When electrons in the conduction band of trigonal PbB2O3F2 [P31m] is calculated with HSE06 with spin–orbit coupling, the Seebeck coefficient S at T = 600 K and doping concentration 1e+18 cm⁻³ is -763 uV/K, the Seebeck coefficient S at T = 600 K and doping concentration 1e+19 cm⁻³ is -565 uV/K, the Seebeck coefficient S at T = 600 K and doping concentration 1e+20 cm⁻³ is -368 uV/K and the Seebeck coefficient S at T = 600 K and doping concentration 1e+21 cm⁻³ is -181 uV/K.

We ran HSE06 with spin–orbit coupling on holes in ZnScF5 [C2/c] and found that its Seebeck coefficient S at T = 600 K and doping concentration 1e+18 cm⁻³ is 745 uV/K, its Seebeck coefficient S at T = 600 K and doping concentration 1e+19 cm⁻³ is 547 uV/K, its Seebeck coefficient S at T = 600 K and doping concentration 1e+20 cm⁻³ is 350 uV/K and its Seebeck coefficient S at T = 600 K and doping concentration 1e+21 cm⁻³ is 163 uV/K.

We ran r2SCAN with spin–orbit coupling on electrons in the conduction band of monoclinic CuScTe2 [C2/m] (remark: The undoped crystal's own electrons and holes change the coefficient by 10 μV/K or more up to 10¹⁹ per cm³ at 300 K, up to 10²⁰ at 600 K and up to 10²⁰ at 900 K, and the second set's often at heavier doping and lower temperature too. Those values, of which some even have their sign reversed, hang on the gap, and on giving electrons and holes the same relaxation time. r2SCAN usually makes a gap too narrow. HSE06 gives these bands a gap of 0.48 eV) and found that its Seebeck coefficient S at T = 600 K and doping concentration 1e+18 cm⁻³ is 46 uV/K, its Seebeck coefficient S at T = 600 K and doping concentration 1e+19 cm⁻³ is -19 uV/K, its Seebeck coefficient S at T = 600 K and doping concentration 1e+20 cm⁻³ is -232 uV/K and its Seebeck coefficient S at T = 600 K and doping concentration 1e+21 cm⁻³ is -122 uV/K.

We ran HSE06 with spin–orbit coupling on holes in BiIn2Te4 [P4/nnc] and found that its Seebeck coefficient S at T = 600 K and doping concentration 1e+18 cm⁻³ is 588 uV/K, its Seebeck coefficient S at T = 600 K and doping concentration 1e+19 cm⁻³ is 390 uV/K, its Seebeck coefficient S at T = 600 K and doping concentration 1e+20 cm⁻³ is 198 uV/K and its Seebeck coefficient S at T = 600 K and doping concentration 1e+21 cm⁻³ is 55 uV/K.

When valence-band holes in orthorhombic Rb2CuTaS4 [Fddd] is calculated with HSE06 with spin–orbit coupling, the Seebeck coefficient S at T = 600 K and doping concentration 1e+18 cm⁻³ is 778 uV/K, the Seebeck coefficient S at T = 600 K and doping concentration 1e+19 cm⁻³ is 580 uV/K, the Seebeck coefficient S at T = 600 K and doping concentration 1e+20 cm⁻³ is 382 uV/K and the Seebeck coefficient S at T = 600 K and doping concentration 1e+21 cm⁻³ is 186 uV/K.

We ran r2SCAN with spin–orbit coupling on valence-band holes in monoclinic Sr3W2O9 [C2/c] and found that its Seebeck coefficient S at T = 600 K and doping concentration 1e+18 cm⁻³ is 787 uV/K, its Seebeck coefficient S at T = 600 K and doping concentration 1e+19 cm⁻³ is 588 uV/K, its Seebeck coefficient S at T = 600 K and doping concentration 1e+20 cm⁻³ is 390 uV/K and its Seebeck coefficient S at T = 600 K and doping concentration 1e+21 cm⁻³ is 193 uV/K.

When holes in CuGa(SO4)2 [C2/m] is calculated with r2SCAN with spin–orbit coupling (remark: The holes are so heavy that they may hop rather than move in bands, which the calculation assumes), the Seebeck coefficient S at T = 600 K and doping concentration 1e+18 cm⁻³ is 821 uV/K, the Seebeck coefficient S at T = 600 K and doping concentration 1e+19 cm⁻³ is 623 uV/K, the Seebeck coefficient S at T = 600 K and doping concentration 1e+20 cm⁻³ is 424 uV/K and the Seebeck coefficient S at T = 600 K and doping concentration 1e+21 cm⁻³ is 221 uV/K.

We ran HSE06 with spin–orbit coupling on electrons in the conduction band of rhombohedral SrCu4As2 [R-3m] and found that its Seebeck coefficient S at T = 600 K and doping concentration 1e+18 cm⁻³ is -18 uV/K, its Seebeck coefficient S at T = 600 K and doping concentration 1e+19 cm⁻³ is -18 uV/K, its Seebeck coefficient S at T = 600 K and doping concentration 1e+20 cm⁻³ is -18 uV/K and its Seebeck coefficient S at T = 600 K and doping concentration 1e+21 cm⁻³ is -20 uV/K.

When electrons in the conduction band of cubic Sr2AuAs [Fm-3m] is calculated with HSE06 with spin–orbit coupling, the Seebeck coefficient S at T = 600 K and doping concentration 1e+18 cm⁻³ is -603 uV/K, the Seebeck coefficient S at T = 600 K and doping concentration 1e+19 cm⁻³ is -412 uV/K, the Seebeck coefficient S at T = 600 K and doping concentration 1e+20 cm⁻³ is -224 uV/K and the Seebeck coefficient S at T = 600 K and doping concentration 1e+21 cm⁻³ is -86 uV/K.

We ran r2SCAN with spin–orbit coupling on electrons in the conduction band of rhombohedral Bi3InO6 [R-3] and found that its Seebeck coefficient S at T = 600 K and doping concentration 1e+18 cm⁻³ is -703 uV/K, its Seebeck coefficient S at T = 600 K and doping concentration 1e+19 cm⁻³ is -505 uV/K, its Seebeck coefficient S at T = 600 K and doping concentration 1e+20 cm⁻³ is -309 uV/K and its Seebeck coefficient S at T = 600 K and doping concentration 1e+21 cm⁻³ is -136 uV/K.

We ran HSE06 with spin–orbit coupling on valence-band holes in CrVO4-type indium phosphate [Cmcm] and found that its Seebeck coefficient S at T = 600 K and doping concentration 1e+18 cm⁻³ is 653 uV/K, its Seebeck coefficient S at T = 600 K and doping concentration 1e+19 cm⁻³ is 456 uV/K, its Seebeck coefficient S at T = 600 K and doping concentration 1e+20 cm⁻³ is 264 uV/K and its Seebeck coefficient S at T = 600 K and doping concentration 1e+21 cm⁻³ is 121 uV/K.

We ran HSE06 with spin–orbit coupling on electrons in the conduction band of trigonal Sn3As2S6 [P-3] and found that its Seebeck coefficient S at T = 600 K and doping concentration 1e+18 cm⁻³ is -714 uV/K, its Seebeck coefficient S at T = 600 K and doping concentration 1e+19 cm⁻³ is -522 uV/K, its Seebeck coefficient S at T = 600 K and doping concentration 1e+20 cm⁻³ is -326 uV/K and its Seebeck coefficient S at T = 600 K and doping concentration 1e+21 cm⁻³ is -143 uV/K.

When electrons in the conduction band of orthorhombic KNaGeO3 [Pna21] is calculated with r2SCAN with spin–orbit coupling, the Seebeck coefficient S at T = 600 K and doping concentration 1e+18 cm⁻³ is -478 uV/K, the Seebeck coefficient S at T = 600 K and doping concentration 1e+19 cm⁻³ is -284 uV/K and the Seebeck coefficient S at T = 600 K and doping concentration 1e+20 cm⁻³ is -114 uV/K.

When electrons in the conduction band of trigonal Ca3Te2S [P-3m1] is calculated with r2SCAN with spin–orbit coupling, the Seebeck coefficient S at T = 600 K and doping concentration 1e+18 cm⁻³ is -585 uV/K, the Seebeck coefficient S at T = 600 K and doping concentration 1e+19 cm⁻³ is -388 uV/K, the Seebeck coefficient S at T = 600 K and doping concentration 1e+20 cm⁻³ is -199 uV/K and the Seebeck coefficient S at T = 600 K and doping concentration 1e+21 cm⁻³ is -61 uV/K.

We ran r2SCAN with spin–orbit coupling on electrons in the conduction band of β-mercuric iodate and found that its Seebeck coefficient S at T = 600 K and doping concentration 1e+18 cm⁻³ is -677 uV/K, its Seebeck coefficient S at T = 600 K and doping concentration 1e+19 cm⁻³ is -479 uV/K, its Seebeck coefficient S at T = 600 K and doping concentration 1e+20 cm⁻³ is -284 uV/K and its Seebeck coefficient S at T = 600 K and doping concentration 1e+21 cm⁻³ is -112 uV/K.

We ran HSE06 with spin–orbit coupling on valence-band holes in chalcopyrite magnesium germanium arsenide and found that its Seebeck coefficient S at T = 600 K and doping concentration 1e+18 cm⁻³ is 534 uV/K, its Seebeck coefficient S at T = 600 K and doping concentration 1e+19 cm⁻³ is 344 uV/K, its Seebeck coefficient S at T = 600 K and doping concentration 1e+20 cm⁻³ is 191 uV/K and its Seebeck coefficient S at T = 600 K and doping concentration 1e+21 cm⁻³ is 82 uV/K.

When electrons in the conduction band of orthorhombic Sr3In2P4 [Pnnm] is calculated with HSE06 with spin–orbit coupling, the Seebeck coefficient S at T = 600 K and doping concentration 1e+18 cm⁻³ is -442 uV/K, the Seebeck coefficient S at T = 600 K and doping concentration 1e+19 cm⁻³ is -265 uV/K and the Seebeck coefficient S at T = 600 K and doping concentration 1e+20 cm⁻³ is -154 uV/K.

When valence-band holes in tetragonal Ca3BN3 [P4/mmm] is calculated with HSE06 with spin–orbit coupling, the Seebeck coefficient S at T = 600 K and doping concentration 1e+18 cm⁻³ is 660 uV/K, the Seebeck coefficient S at T = 600 K and doping concentration 1e+19 cm⁻³ is 462 uV/K, the Seebeck coefficient S at T = 600 K and doping concentration 1e+20 cm⁻³ is 264 uV/K and the Seebeck coefficient S at T = 600 K and doping concentration 1e+21 cm⁻³ is 79 uV/K.

When electrons in the conduction band of monoclinic InSbSe [Pm] is calculated with HSE06 with spin–orbit coupling, the Seebeck coefficient S at T = 600 K and doping concentration 1e+18 cm⁻³ is -465 uV/K, the Seebeck coefficient S at T = 600 K and doping concentration 1e+19 cm⁻³ is -272 uV/K, the Seebeck coefficient S at T = 600 K and doping concentration 1e+20 cm⁻³ is -126 uV/K and the Seebeck coefficient S at T = 600 K and doping concentration 1e+21 cm⁻³ is -72 uV/K.

When electrons in the conduction band of 1T-platinum diselenide is calculated with HSE06 with spin–orbit coupling, the Seebeck coefficient S at T = 600 K and doping concentration 1e+18 cm⁻³ is -113 uV/K, the Seebeck coefficient S at T = 600 K and doping concentration 1e+19 cm⁻³ is -136 uV/K, the Seebeck coefficient S at T = 600 K and doping concentration 1e+20 cm⁻³ is -207 uV/K and the Seebeck coefficient S at T = 600 K and doping concentration 1e+21 cm⁻³ is -129 uV/K.

We ran HSE06 with spin–orbit coupling on electrons in 4H-ZnSe [P63mc] and found that its Seebeck coefficient S at T = 600 K and doping concentration 1e+18 cm⁻³ is -330 uV/K, its Seebeck coefficient S at T = 600 K and doping concentration 1e+19 cm⁻³ is -150 uV/K and its Seebeck coefficient S at T = 600 K and doping concentration 1e+20 cm⁻³ is -45 uV/K.

We ran r2SCAN with spin–orbit coupling on electrons in the conduction band of monoclinic zirconium pentatelluride [Cm] (remark: The undoped crystal's own electrons and holes change the coefficient by 10 μV/K or more up to 10¹⁸ per cm³ at 300 K, up to 10¹⁹ at 600 K and up to 10²⁰ at 900 K, and the second set's often at heavier doping and lower temperature too. Those values, of which some even have their sign reversed, hang on the gap, and on giving electrons and holes the same relaxation time. r2SCAN usually makes a gap too narrow. HSE06 gives these bands a gap of 0.29 eV) and found that its Seebeck coefficient S at T = 600 K and doping concentration 1e+18 cm⁻³ is -14 uV/K, its Seebeck coefficient S at T = 600 K and doping concentration 1e+19 cm⁻³ is -208 uV/K, its Seebeck coefficient S at T = 600 K and doping concentration 1e+20 cm⁻³ is -199 uV/K and its Seebeck coefficient S at T = 600 K and doping concentration 1e+21 cm⁻³ is -85 uV/K.

When valence-band holes in monoclinic BiIn2GaS6 [P21/m] is calculated with r2SCAN with spin–orbit coupling, the Seebeck coefficient S at T = 600 K and doping concentration 1e+18 cm⁻³ is 734 uV/K, the Seebeck coefficient S at T = 600 K and doping concentration 1e+19 cm⁻³ is 536 uV/K, the Seebeck coefficient S at T = 600 K and doping concentration 1e+20 cm⁻³ is 338 uV/K and the Seebeck coefficient S at T = 600 K and doping concentration 1e+21 cm⁻³ is 147 uV/K.

We ran HSE06 with spin–orbit coupling on valence-band holes in monoclinic yttrium(III) selenide [C2/m] and found that its Seebeck coefficient S at T = 600 K and doping concentration 1e+18 cm⁻³ is 569 uV/K, its Seebeck coefficient S at T = 600 K and doping concentration 1e+19 cm⁻³ is 372 uV/K, its Seebeck coefficient S at T = 600 K and doping concentration 1e+20 cm⁻³ is 190 uV/K and its Seebeck coefficient S at T = 600 K and doping concentration 1e+21 cm⁻³ is 66 uV/K.

When valence-band holes in orthorhombic PbSn3Te4 [Cmmm] is calculated with r2SCAN with spin–orbit coupling (remark: The undoped crystal's own electrons and holes change the coefficient by 10 μV/K or more up to 10¹⁸ per cm³ at 300 K, up to 10¹⁹ at 600 K and up to 10²⁰ at 900 K, and the second set's often at heavier doping and lower temperature too. Those values hang on the gap, and on giving electrons and holes the same relaxation time. r2SCAN usually makes a gap too narrow. HSE06 gives these bands a gap of 0.05 eV), the Seebeck coefficient S at T = 600 K and doping concentration 1e+18 cm⁻³ is 61 uV/K, the Seebeck coefficient S at T = 600 K and doping concentration 1e+19 cm⁻³ is 137 uV/K, the Seebeck coefficient S at T = 600 K and doping concentration 1e+20 cm⁻³ is 172 uV/K and the Seebeck coefficient S at T = 600 K and doping concentration 1e+21 cm⁻³ is 68 uV/K.

We ran r2SCAN with spin–orbit coupling on valence-band holes in orthorhombic CaRh2B2 [Fddd] (remark: The undoped crystal's own electrons and holes change the coefficient by 10 μV/K or more up to 10²¹ per cm³ at 300 K, up to 10²¹ at 600 K and up to 10²¹ at 900 K, and the second set's often at heavier doping and lower temperature too. Those values hang on the overlap, and on giving electrons and holes the same relaxation time. r2SCAN can close a real gap. HSE06 gives these bands no gap) and found that its Seebeck coefficient S at T = 600 K and doping concentration 1e+18 cm⁻³ is 13 uV/K, its Seebeck coefficient S at T = 600 K and doping concentration 1e+19 cm⁻³ is 14 uV/K, its Seebeck coefficient S at T = 600 K and doping concentration 1e+20 cm⁻³ is 15 uV/K and its Seebeck coefficient S at T = 600 K and doping concentration 1e+21 cm⁻³ is 23 uV/K.

When valence-band holes in tetragonal Ag3Hg2In3Te8 [P-4] is calculated with r2SCAN with spin–orbit coupling (remark: The undoped crystal's own electrons and holes change the coefficient by 10 μV/K or more up to 10¹⁸ per cm³ at 300 K, up to 10¹⁹ at 600 K and up to 10¹⁹ at 900 K, and the second set's often at heavier doping and lower temperature too. Those values, of which some even have their sign reversed, hang on the gap, and on giving electrons and holes the same relaxation time. r2SCAN usually makes a gap too narrow. HSE06 gives these bands a gap of 0.48 eV), the Seebeck coefficient S at T = 600 K and doping concentration 1e+18 cm⁻³ is -61 uV/K, the Seebeck coefficient S at T = 600 K and doping concentration 1e+19 cm⁻³ is 241 uV/K, the Seebeck coefficient S at T = 600 K and doping concentration 1e+20 cm⁻³ is 165 uV/K and the Seebeck coefficient S at T = 600 K and doping concentration 1e+21 cm⁻³ is 57 uV/K.

When electrons in the conduction band of tetragonal silver phosphate [I-42m] is calculated with HSE06 with spin–orbit coupling, the Seebeck coefficient S at T = 600 K and doping concentration 1e+18 cm⁻³ is -473 uV/K, the Seebeck coefficient S at T = 600 K and doping concentration 1e+19 cm⁻³ is -278 uV/K and the Seebeck coefficient S at T = 600 K and doping concentration 1e+20 cm⁻³ is -109 uV/K.

When valence-band holes in kyanite (Al2SiO5) is calculated with HSE06 with spin–orbit coupling, the Seebeck coefficient S at T = 600 K and doping concentration 1e+18 cm⁻³ is 748 uV/K, the Seebeck coefficient S at T = 600 K and doping concentration 1e+19 cm⁻³ is 550 uV/K, the Seebeck coefficient S at T = 600 K and doping concentration 1e+20 cm⁻³ is 352 uV/K and the Seebeck coefficient S at T = 600 K and doping concentration 1e+21 cm⁻³ is 159 uV/K.

When electrons in the conduction band of tetragonal Ba3SiS5 [I4/mcm] is calculated with r2SCAN with spin–orbit coupling, the Seebeck coefficient S at T = 600 K and doping concentration 1e+18 cm⁻³ is -637 uV/K, the Seebeck coefficient S at T = 600 K and doping concentration 1e+19 cm⁻³ is -439 uV/K, the Seebeck coefficient S at T = 600 K and doping concentration 1e+20 cm⁻³ is -250 uV/K and the Seebeck coefficient S at T = 600 K and doping concentration 1e+21 cm⁻³ is -100 uV/K.

When holes in Ba2PtZrO6 [Fm-3m] is calculated with HSE06 with spin–orbit coupling, the Seebeck coefficient S at T = 600 K and doping concentration 1e+18 cm⁻³ is 776 uV/K, the Seebeck coefficient S at T = 600 K and doping concentration 1e+19 cm⁻³ is 578 uV/K, the Seebeck coefficient S at T = 600 K and doping concentration 1e+20 cm⁻³ is 380 uV/K and the Seebeck coefficient S at T = 600 K and doping concentration 1e+21 cm⁻³ is 188 uV/K.

When electrons in the conduction band of hexagonal Ba3ScTe5 [P63/mcm] is calculated with r2SCAN with spin–orbit coupling (remark: The undoped crystal's own electrons and holes change the coefficient by 10 μV/K or more up to 10²¹ per cm³ at 300 K, up to 10²¹ at 600 K and up to 10²¹ at 900 K, and the second set's often at heavier doping and lower temperature too. Those values, of which some even have their sign reversed, hang on the overlap, and on giving electrons and holes the same relaxation time. r2SCAN can close a real gap. HSE06 gives these bands no gap), the Seebeck coefficient S at T = 600 K and doping concentration 1e+18 cm⁻³ is 0 uV/K, the Seebeck coefficient S at T = 600 K and doping concentration 1e+19 cm⁻³ is 0 uV/K, the Seebeck coefficient S at T = 600 K and doping concentration 1e+20 cm⁻³ is 1 uV/K and the Seebeck coefficient S at T = 600 K and doping concentration 1e+21 cm⁻³ is 24 uV/K.